First-principles data

formula & symmetry & system & method & remark & result \\
\hline
orthorhombic InCu₃Sr₂O₇ & Pmmm & +1% uniaxial strain along [001] & PBEsol & - & density of states N(E) averaged over approximately EF ± 0.4 eV 0.286 states/eV per atom \\
tetragonal ZnCd₂MgTe₄ & I4̄ & +0.5% biaxial strain in the (001) plane & HSE06@PBE & - & computed min. direct gap 1.773 eV \\
hexagonal ReMoSe₄ & P6̄m2 & - & SCAN & doubtful: it includes the strain energy of another functional's geometry & heat of formation -0.34 eV per atom \\
monoclinic copper(I) chromite (CuCrO₂) & C2/m & at 5 GPa & RPBE & - & magnetic moment 0.00 Bohr magnetons per atom \\
trigonal PbSn₄Ge₃ & P3m1 & - & SevenNet-l3i5 (machine-learned potential) & - & c44 9.08 GPa \\
rhombohedral AgMn & R3̄m & - & r2SCAN & not the ground state & magnetic moment 2.03 Bohr magnetons per atom \\
orthorhombic titanium orthosilicate (TiSiO₄) & Cmmm & - & rigid-ion Morse (force field) & - & lowest ω_opt(Γ) (< 0 if imaginary) 39.45 1/cm \\
Sn7Si & P3m1 & - & GFN1-xTB (tight binding) & - & V/N 32.5 Å³/atom \\